Simulation summary

diamond-cubic germanium (space group Fd-3m, No. 227), O at an interstitial site by DD-RSH-CAM (remark: a further charge may be stable; a lower state may be missing; this method missed its lab check) → only stable charge state 0.00 e
Rh(EtCp)(chd) adsorbed on Rh(211), chd: 1,3-cyclohexadiene by optB88-vdW//rev-vdW-DF2 (remark: the same calculation in rev-vdW-DF2 missed its lab check on binding energies) → harmonic ΔG_ads at 200 °C, 10 Pa -2.23 eV, harmonic ΔG_ads at 300 °C, 10 Pa -1.93 eV, harmonic ΔG_ads at 400 °C, 10 Pa -1.63 eV
amorphous oxide with a metal composition of In:Ga:Zn = 1:1:2, 18 In atoms, defect-free, quenched sample 5 by HSE06 on r2SCAN geometries (remark: such values missed their lab check, which had only other elements; a learned potential made the glass) → mean absolute C_Q(¹¹⁵In) (all sites) 237 MHz, mean absolute ¹¹⁵In quadrupolar coupling constant C_Q over the 11 sites coordinated by 5 O atoms 250 MHz, mean absolute ¹¹⁵In quadrupolar coupling constant C_Q over the 6 sites coordinated by 6 O atoms 232 MHz
adsorbed Al(C2H5)(CH3O) on Al-terminated Al3Ta(110) by rev-vdW-DF2 → sum of net atomic Bader charges over the adsorbate -0.24 e, work function change upon adsorption at one adsorbate per 1.4 nm² -0.39 eV, largest harmonic frequency of the adsorbed species 3022 cm^-1
wurtzite cadmium sulfide, F at an interstitial site by HSE06 hybrid DFT (remark: a lower state may be missing; this method missed its lab check) → transition level (1+/1-) above Ev 0.53 eV, transition level (1+/1-) below Ec 1.69 eV
reaction 4 Al3Ti(s) + TiCpCl3(g) → AlCl3(s) + 5 TiC(s) + 11 Al(s) + 5/2 H2(g) by r2SCAN+rVV10//rev-vdW-DF2 (remark: this method missed its lab check, putting depositions too far uphill) → ZPE-uncorrected reaction energy (electronic energies only) -3.48 eV, free energy change of the reaction at 200 °C, 1 bar of each gas -4.70 eV, free energy change of the reaction at 300 °C, 1 bar of each gas -4.83 eV, free energy change of the reaction at 400 °C, 1 bar of each gas -4.95 eV
D019 Al3Y(0001) with one adsorbed F atom per cell, 137 Å² surface cell by r2SCAN + Boltzmann transport (remark: this method missed its lab check on pure metals; includes a change of the whole surface's reconstruction) → non-specularity 1 − p of electron scattering (0 if specular) 0.674, thickness-normalized surface resistivity contribution, Δρ·t per surface, thick film 40.40 μΩ cm nm, non-specular (diffuse) scattering cross section per defect 47.2 Å², increase in ρt over the clean surface, normalized to 1 defect per nm² 28.29 μΩ cm nm
CaPtAl (space group Pnma, No. 62), r2SCAN structure, axes b < a < c by LAK + Boltzmann transport with a constant mean free path (remark: not checked against measurements) → transverse Lorentz-force magnetoresistance Δρ/ρ (mean over three axes, B × MFP = 100 T nm) 3.2 %, transverse Lorentz-force magnetoresistance Δρ/ρ (mean over three axes, B × MFP = 1000 T nm) 74 %, ordinary (orbital) longitudinal magnetoresistance averaged over three axes at a field–mean-free-path product of 100 T nm 1.7 %, ordinary (orbital) longitudinal magnetoresistance averaged over three axes at a field–mean-free-path product of 1000 T nm 30 %
gaseous TiF(NMe2), name: (dimethylamido)fluorotitanium by ωB97M-V without VV10//ωB97X-D3(BJ) (remark: not checked against measurements) → average static electronic dipole polarizability 13.4 Å³
amorphous oxide with a metal composition of In:Ga:Zn = 2:2:1, Ga atom (neighbours O at 1.82, 1.84, 1.85 and 1.86 Å; nearest metal Zn at 2.75 Å), defect-free, quenched sample 6 by HSE06 ΔSCF on r2SCAN geometries (remark: not checked against measurements; a learned potential made the glass) → Ga 2p core-level binding energy shift relative to the Ga average in the defect-free film 0.27 eV
wurtzite gallium nitride (space group P63mc, No. 186), pair made of a substitutional P impurity at the N site and F at an interstitial site, charge 0, spin 1/2, about Cs symmetry, nucleus: Ga with 3 N at 1.92 to 1.95 Å, 1 F at 2.11 Å and 1 P at 2.35 Å, 2.35 Å from the atom with the most spin by r2SCAN on HSE06 geometries (remark: this charge is never the stable one; the isotropic part lacks core polarization; in a test radical the isotropic part was over 25% off the all-electron value) → Fermi contact term for ⁶⁹Ga 10.6 MHz, anisotropic part (A∥ − a_iso)/2 of the ⁶⁹Ga hyperfine interaction 20.2 MHz
wurtzite-type AlN with zinc substituted on 8.33% and vanadium on 4.17% of the cation sites, stress-free, one quasi-random Al42Zn4V2N48 cell by r2SCAN+rVV10 → average Bader charge per Al atom 2.50 e, average Bader charge per Zn atom 1.11 e, average Bader charge per V atom 2.00 e, average Bader charge per N atom -2.36 e
CH2CC(ads) on NiSi(111) with Ni/Si termination by rev-vdW-DF2 → d(C_ads–Si_surf), shortest 1.88 Å, d(C_ads–Ni_surf), shortest 2.12 Å, r_max(C–C), adsorbate-internal bonds 1.47 Å, length of the C–H bond in the adsorbed state 1.10 Å
unsupported 10-cation-layer slab model of the rutile (P42/mnm) TiO2 (001) surface, at -2% biaxial strain, bare by one-shot HSE06 on r2SCAN+rVV10 orbitals and geometries (remark: not checked against measurements) → surface energy per unit area (mean of both faces, relative to the equally strained crystal) 1.32 J m⁻²
SiH-Si bond cleavage on model Si(100) (under the dimer of a Si9 cage, H caps, etchant: OH⁻, solvent: water), 3 further explicit waters, etchant at 1 mol/L, associative path by ωB97M-V/SMD//B3LYP-D4 (remark: this method missed its lab check) → G_rel of the product complex (25 °C, reference: infinitely separated reactants) -66.0 kJ mol⁻¹
AlN(10-10) with coadsorbed NH2 (one on each surface Al) and H (one on each surface N), etch step *Al + *NH2 + HF(g) + HF(g) → *Al-F + HF(g) + NH3(g) (HF turning NH2 into NH3, with a second HF as the proton's relay), 0.93 nm² cell by HSE06-D3(BJ)//r2SCAN+rVV10 (remark: not checked against measurements) → reaction energy from separated reactants to separated products -1.32 eV, ΔE (separated reactants → adsorbed products) -1.33 eV, energy cost of releasing both volatile products from the surface into the gas phase 0.01 eV
thermal ALD of Mo on Mo(110) using Mo(PhMe)2 followed by CH3OH, doses: 10 Pa for 2 s then 100 Pa for 10 s, with 5 s purges by a mean-field microkinetic model on rev-vdW-DF2 (worse than guessing on published processes) (remark: this model missed its lab check; the model has no sink for the precursor's carbon, so any that stays limits growth; saturation is unsure, as dense layers rebuild the surface; no growth of Mo, with solid C favoured; that may be false, as this functional puts deposition too far uphill) → net growth per cycle (GPC) of Mo at 100 °C 0.00 atoms/nm², net growth per cycle (GPC) of Mo at 300 °C 0.00 atoms/nm², net growth per cycle (GPC) of Mo at 400 °C 0.00 atoms/nm²
Ag (space group Fm-3m) by r2SCAN + spin-orbit coupling (remark: not checked against measurements) → electron-phonon coupling parameter 0.141, transport electron-phonon coupling constant λtr 0.132, ω_log 12.1 meV [lab value: electron–phonon coupling constant = 0.13 (recommended thermodynamic lambda)]
amorphous form of InGaZnO4, O atom (bonded to 1 Ga and 3 Zn; 3.80 Å from the defect) at interstitial H (charge -1; as a hydroxyl; nearest metals Zn at 2.2 Å, Zn at 2.4 Å, In at 2.8 Å, Ga at 2.9 Å and Zn at 3.1 Å) by r2SCAN meta-GGA (remark: such values missed their lab check; a learned potential made the glass; metals trap two of the electrons, and in HSE06 such forms are almost never as stable as charge +1; includes a lasting rearrangement of the glass) → oxygen-17 quadrupolar coupling C_Q -2.85 MHz, EFG asymmetry parameter η 0.35
layer-ordered wurtzite GaN with Sc on 16.7% of cation sites, filling one basal plane after the next adjacent one, stress-free, Ga40Sc8N48 cell by r2SCAN+rVV10 → CN_eff(Ga) 4.0, d_mean(Ga), bond length 1.956 Å, CN_eff(Sc) 4.0, d_mean(Sc), bond length 2.044 Å, CN_eff(N) 4.0, d_mean(N), bond length 1.968 Å
wurtzite Al0.67Sc0.33N with Zn on 2.08% of the cation sites and O on 2.08% of the anion sites, stress-free, one quasi-random Al31Sc16ZnN47O cell by DFT (PBEsol) → low-frequency dielectric constant for E ⊥ c, clamped cell 9.98, κ33 (static, fixed strain) 15.07
antipolar orthorhombic (Pbca) ZrO2 with Sb on 12.5% of the cation sites and compensating vacancies on 3.12% of the O sites, stress-free, one quasi-random Zr28Sb4O62 cell by HSE06 on r2SCAN+rVV10 geometries (remark: not checked against measurements) → HOMO energy relative to the polar Pca2_1 phase, anion-aligned 0.16 eV, ΔEC relative to the polar Pca21 phase (aligned at the anions) -0.07 eV
(100) face of Si0.5Ge0.5 with a dimer reconstruction of 2×1 periodicity and one chemisorbed chlorine per dimer atom, recoil ejection of SiCl from the surface, kick along the outward normal to the group SiCl as a whole, which has 1 Si-Si and 2 Si-Ge bonds to the surface and whose Si lies 2.05 Å below the highest atom, 1.22 nm² cell at 0 K, one trajectory after a recoil of 7.958 eV by r2SCAN molecular dynamics → force pulling the SiCl fragment back toward the surface at 12.23 fs 3.53 eV/Å, force pulling the SiCl fragment back toward the surface at 23.89 fs 4.37 eV/Å, force pulling the SiCl fragment back toward the surface at 37.22 fs 2.49 eV/Å, force pulling the SiCl fragment back toward the surface at 57.04 fs 1.15 eV/Å, force pulling the SiCl fragment back toward the surface at 74.9 fs 0.89 eV/Å, force pulling the SiCl fragment back toward the surface at 99.19 fs 0.70 eV/Å
gas-phase dissociative ionization e⁻ + AlH2(hmds) → AlH(hmds) + H⁺ + 2 e⁻, hmds: bis(trimethylsilyl)amido by B2GP-PLYP-D3(BJ)//ωB97X-D3(BJ) (remark: not checked against measurements) → thermochemical threshold at 0 K 17.10 eV
dissociative electron attachment to gas-phase GeClI3 yielding Cl⁻ and GeI3 by ωB97M-V//ωB97X-D3(BJ) (remark: not checked against measurements) → thermochemical threshold at 0 K -0.08 eV
gas-phase ion-pair formation e⁻ + InMe3(OMe2) → InMe3⁻ + Me2O⁺ + e⁻ by r2SCAN-D4//ωB97X-D3(BJ) (remark: not checked against measurements) → thermochemical threshold at 0 K 9.65 eV
the reaction RuO4(g) + 4 SiH4(g) → Ru(s) + 4 SiH3OH(g) by rev-vdW-DF2 (remark: this method missed its lab check, putting depositions too far uphill) → ZPE-uncorrected reaction energy (electronic energies only) -8.96 eV, free energy change of the reaction at 200 °C, 1 bar of each gas -8.30 eV, free energy change of the reaction at 300 °C, 1 bar of each gas -8.26 eV, free energy change of the reaction at 400 °C, 1 bar of each gas -8.22 eV
SiO2/Si(001) (model 2), O atom (bonded to 2 Si at 1.59 to 1.84 Å with an angle of 90°; 0.0 Å from the defect's centre; 2.6 Å into the amorphous SiO2 from the interface) at an O dangling bond (backed by one Si) (charge -1; 2.6 Å into the amorphous SiO2 from the interface) in a stack by HSE06 ΔSCF (remark: atoms' shifts narrowly missed their lab check; one small model of the interface) → O 1s core-level shift relative to the same atom in the defect-free structure -3.08 eV
amorphous SiCN:H with a hydrogen content of 39 at.% (simulation cell Si36N22C28H54), reaction Si-CH3 + HCl → Si-Cl + CH4 of one molecule with one Si-CH3 bond, at one 1.86 Å bond picked as typical, with the attacked Si bonded to 2 N and 2 C, and the leaving C to 3 H and 1 Si at angles of 110°, 110° and 113° to the bond, with the molecule beside it, before it reacts by r2SCAN+rVV10 (remark: the glass is a bond-switching model) → Si(attacked)–C(leaving) distance 1.86 Å, Si···Cl separation of the attacked centre and the guest molecule's Cl 4.54 Å, Cl(molecule)–H(transferred) distance 1.30 Å, C(leaving)–H(transferred) distance 3.07 Å
pristine RuAl (110) facet, surface Ru atom (bonded to 6 Al and 4 Ru, and to Cl of the adsorbate; level with the adsorbate-free surface's top heavy atom; one of 3 alike) beside reacted WCl5 (split into Cl3W (on Al and Ru) and 2 × Cl (on Al and Ru)), coverage 1.00 per nm² by RPBE ΔSCF on r2SCAN+rVV10 geometries (remark: its lab check passed, but had no case like this; its calibration, in a metal, may not carry over; other products may be lower) → Ru 3d5/2 core-level binding energy relative to EF (calibrated against one experimental peak) 278.68 eV
amorphous In-Ga-Zn oxide (In:Ga:Zn = 3:1:1), H atom (of a hydroxyl; nearest O at 0.972 and 2.22 Å; its O has In at 2.24 Å (which has 5 O), In at 2.33 Å (6 O), In at 2.37 Å (6 O), Zn at 2.49 Å (5 O)) at interstitial H (charge +1; as a hydroxyl; nearest metals Zn at 2.5 Å, In at 2.7 Å, Zn at 2.7 Å, In at 2.8 Å and Zn at 2.8 Å) by r2SCAN meta-GGA (remark: such values missed their lab check, which had only other elements; a learned potential made the glass) → ²H quadrupole coupling C_Q (eQV_zz/h) 0.277 MHz, EFG asymmetry parameter η 0.03
Al3Sc (scandium trialuminide) (space group Pm-3m, No. 221), sulfur trapped by the scandium vacancy by r2SCAN+rVV10 on rescaled r2SCAN geometries (remark: not checked against measurements) → log10 of the vacancy concentration per host atom required to trap 50% of the S at 100 °C -24.9, log10 of the vacancy concentration per host atom required to trap 50% of the S at 400 °C -14.0, log10 of the vacancy concentration per host atom required to trap 50% of the S at 800 °C -8.9